Calculations on CaNbF6 (P-1) with r²SCAN yield an average Bader charge of Ca of 1.72 e, an average Bader charge of Nb of 2.76 e and an average Bader charge of F of -0.75 e.
With r2SCAN+U, we obtain for NpIn3Cl6 (P21/c) an average Bader charge of In of 0.81 e, an average Bader charge of Np of 2.10 e and an average Bader charge of Cl of -0.76 e.